r2SCAN+rVV10 run on HfO₂(-111) (monoclinic, hydroxylated, 2.3 terminal OH nm⁻² + 2.3 bridging OH nm⁻²), O atom (bonded to P, and to Hf of the surface) of intact adsorbed BuPO3H2, θ = 0.76 nm⁻² (remark: at best metastable, as a reacted form is lower) finished: bond length O-P = 1.51 Å, bond length O-Hf (to the surface) = 2.11 Å, height above the adsorbate-free surface's top heavy atom = 0.3 Å